TaNi6Al in P63/mmc, interstitial Ge | DFT-r2SCAN (remark: with the framework broken) | E_bind (single Ge interstitial) -4.18 eV